monoclinic NiScLaS3 (010) [P21/m], t_film = 9.3 Å / r2SCAN / mean nearest-neighbour distance: 2.406 Å / vertical distance between the film's topmost and bottommost nuclei: 9.371 Å / shortest interatomic distance: 2.180 Å
tetragonal AgZrHf [P4/nmm], Zn-on-Ag substitution (Zn_Ag), 1/8 substitution / HSE06 (remark: doubtful: it includes the strain energy of another functional's geometry) / energy of substitution: -0.2 eV
Sn3Bi6Sb2As [C2/m] / r2SCAN / ρ_calc: 8.645 g/cm^3 / mean nearest-neighbour distance: 3.083 Å / lattice parameter a: 7.774 Å / b-axis length: 13.26 Å / lattice constant c: 7.606 Å / lattice angle β of the conventional cell: 109.1 deg
tetragonal Ru3WSi2 (110) [P4/mmm], t_film = 8.1 Å / r2SCAN (remark: doubtful) / DOS within ~0.2 eV of EF: 0.456 states/eV per atom